Simulation summary

compound; space group; system; functional; remark; surface energy [J/m2]
GaInLaY(110); P4mm; 5.2-Å-thick slab; HSE06; doubtful: it includes the strain energy of another functional's geometry; 0.9
ScCo2ZnGe2; P-3m1; (11-20) surface, 7.9 Å film; MACE-MPA-0 (machine-learned potential); -; 1.5
Au5Cu6Pt(001); Immm; 17.7-Å-thick slab; r2SCAN; -; 1.4
Ag5Au3(100); I-4m2; 6.1-Å-thick slab; r2SCAN; -; 1.1
AsAuC2Mn4(11-20); P-6m2; 5.9-Å-thick slab; r2SCAN; -; 1.5
Mn3Pt(311); Pm-3m; 5.4-Å-thick slab; MACE-MPA-0 (machine-learned potential); -; 2.0
BaCaCdAs2; Cmc21; (100) surface, 6.6 Å film; HISS; doubtful: it includes the strain energy of another functional's geometry; 0.9
TiZnZr4(101); P4/mmm; 12.0-Å-thick slab; WC; doubtful: it includes the strain energy of another functional's geometry; 2.1
AuY3Zn2(11-20); P-3m1; 12.5-Å-thick slab; HSE06; doubtful: it includes the strain energy of another functional's geometry; 1.1
Al2CuNi(110); Fm-3m; 8.2-Å-thick slab; PBEsol; -; 1.5
Cu2GeSe3(100); Cmc21; 17.5-Å-thick slab; HSEsol; doubtful: it includes the strain energy of another functional's geometry; 0.2
NiAgF2; R-3m; (11-20) surface, 8.7 Å film; HSE06; doubtful: it includes the strain energy of another functional's geometry; 0.7
PtRhScY(110); P4mm; 11.7-Å-thick slab; r2SCAN; -; 1.3
FeSc6Se2(10-10); P-62m; 19.0-Å-thick slab; PBEsol; -; 0.8
Ni2Zr5(100); C2/c; 7.6-Å-thick slab; r2SCAN; -; 1.9
GeTiY(100); I4/mmm; 4.0-Å-thick slab; HSE12; doubtful: it includes the strain energy of another functional's geometry; 1.6